DFT results

Sc2Zn16Ga (space group R3m) / DFT-r2SCAN / electric field gradient (EFG) Vzz at gallium nuclei -6.88 ×10²¹ V/m² / Ga quadrupolar asymmetry parameter ηQ 0.00 / absolute value of the nuclear quadrupole coupling constant of gallium 28.5 MHz / Ga NQR frequency ν_NQR (highest line) 14.2 MHz
Bi2GaO5 (space group C2/c, No. 15) / DFT-r2SCAN / electric field gradient (EFG) Vzz at gallium nuclei -2.49 ×10²¹ V/m² / Ga quadrupolar asymmetry parameter ηQ 0.47 / absolute value of the nuclear quadrupole coupling constant of gallium 10.3 MHz / Ga NQR frequency ν_NQR (highest line) 5.34 MHz
La2Pd3AgSb4 (space group P-4m2, No. 115) / DFT-r2SCAN / electric field gradient (EFG) Vzz at lanthanum nuclei 2.23 ×10²¹ V/m² / La quadrupolar asymmetry parameter ηQ 0.61 / absolute value of the nuclear quadrupole coupling constant of lanthanum 11.1 MHz / La NQR frequency ν_NQR (highest line) 2.28 MHz / electric field gradient (EFG) Vzz at silver nuclei -1.30 ×10²¹ V/m² / Ag quadrupolar asymmetry parameter ηQ 0.00
ScCo2ZnGe2 (space group P-3m1) / DFT-r2SCAN / electric field gradient (EFG) Vzz at germanium nuclei 1.90 ×10²¹ V/m² / Ge quadrupolar asymmetry parameter ηQ 0.19 / absolute value of the nuclear quadrupole coupling constant of germanium 8.99 MHz / Ge NQR frequency ν_NQR (highest line) 1.49 MHz